First-principles data

second intermediate in the aqueous cleavage of the Si-C bond of SiF3-CH2Cl (a cluster model of a low-k film, as made or after a plasma) by OH⁻, 3 further explicit waters, etchant at 1 mol/L, associative path; at this point: adduct / ωB97M-V/SMD//B3LYP-D4 / Wiberg bond index (WBI) for the Si-C bond to the departing group 0.66 / IAO partial charge of the central Si 1.87 e / net atomic charge of the leaving C from IAO population analysis -0.68 e
low quartz SiO2(10-10) with 7.6 vicinal silanols per square nanometre, etch step (*O)SiF3 + HF(g) → *OH + SiF4(g) (HF breaking the last Si-O back bond, with a neighbouring group of the surface as the proton's relay; once the site has reacted with 2 HF), 1.31 nm² cell / RPBE//r2SCAN+rVV10 (remark: not checked against measurements; a better way to the gas may need less; other bonds change too) / E_des of the gaseous product -0.27 eV
amorphous InGaZnO4 with 6.9 OH per nm², loss peak (mostly the O-H stretch of hydrogen-bonded OH bonded to Ga and In; the lower in wavenumber of 2 such) in the infrared difference spectrum (after less before, reacting groups only, field normal to the surface, 20 cm-1 line width) of the step O-SiH2(NEt2)* + H2O → O-SiH2(OH)* + HNEt2 (earlier: SiH2(NEt2)2 binds at O-H and loses NEt2 as HNEt2), 1.2 nm² cell / r2SCAN+rVV10 (remark: such values missed their lab check in r2SCAN+rVV10; one small patch, and a learned potential made the glass; the product may have lower forms) / harmonic frequency ω 3249 cm-1
reaction Ti(C6H6)2(g) + 2 SiH3N(CH3)2(g) → TiSi2(s) + C6H6(g) + 2 CH3NCH2(g) + 3 C2H2(g) + 4 H2(g) / RPBE//rev-vdW-DF2 (remark: this method missed its lab check, putting depositions too far uphill) / ZPE-uncorrected reaction energy (electronic energies only) 6.97 eV / ΔG_rxn (200 °C, each gas at 1 bar) 1.58 eV / ΔG_rxn (300 °C, each gas at 1 bar) 0.61 eV / ΔG_rxn (400 °C, each gas at 1 bar) -0.37 eV
clean AlN(0001)-(2×2) surface with Al adatoms, reaction AsH3(g) → AsH2* + H* (dissociative adsorption; AsH2 goes to the Al rest atom and H to the Al adatom) at an adatom and the nearest rest atom (bare Al and bare Al), 1.00 nm² cell / rev-vdW-DF2//r2SCAN+rVV10 (remark: r2SCAN+rVV10 missed its lab check on barriers; one fragment hasn't reached its own site; other bonds change too) / reverse barrier 1.47 eV
the third transition state in the aqueous cleavage of the Si-N bond of Si(NH2)3-NHSiF3 (a cluster model of silicon nitride) by HF with H3O⁺, 3 further explicit waters, etchant at 1 mol/L, its parts already together, associative path; at this point: Si-O forms / ωB97M-V/SMD//B3LYP-D4 / Wiberg bond index (WBI) for the Si-N bond to the departing group 0.67 / IAO partial charge of the central Si 1.79 e / net atomic charge of the leaving N from IAO population analysis -1.23 e / Wiberg index of the developing Si···O bond 0.09
amorphous In-Ga oxide (In:Ga = 1:1), Ga atom (bonded to 6 O; 3.87 Å from the defect) at interstitial H (charge -1; as H on metal; nearest metals Ga at 1.5 Å, In at 2.3 Å, Ga at 3.2 Å, In at 3.3 Å and Ga at 3.3 Å) / HSE06 on r2SCAN geometries (remark: such values missed their lab check; a learned potential made the glass; usually not the lowest form at this charge) / quadrupole interaction constant C_Q of the ⁷¹Ga nucleus 6.3 MHz
dissociation of adsorbed TaCl5 into adsorbed TaCl4 and Cl on the H-covered, Al-terminated Al3Ta(110) surface (17.2 H nm⁻²), 1.4 nm² cell / harmonic transition-state theory on r2SCAN+rVV10//rev-vdW-DF2 (remark: the same calculation in rev-vdW-DF2 missed its lab check on clean surfaces' barriers; the surface itself rearranges; it may split as it lands; the search may have missed a lower arrangement of the layer; may include a further rebuilding of the surface; may be too fast, as any rise to the separated fragments isn't counted) / lg(k_fwd/s⁻¹) at 200 °C 10.9 / lg(k_fwd/s⁻¹) at 300 °C 11.0 / lg(k_fwd/s⁻¹) at 400 °C 11.2